Computed values

Compound	System	Theory	Remark	Adsorption energy, defined as E(adsorbate/surface) − E(surface) − E(free adsorbate) [eV]
aniline adsorbed on α-cristobalite SiO2(101) with 4.9 OCH3 per nm²	non-dissociative adsorption, θ = 0.61 nm⁻²	r²SCAN+rVV10	not checked against measurements; at best metastable, as a reacted form is lower in r2SCAN+rVV10	-0.64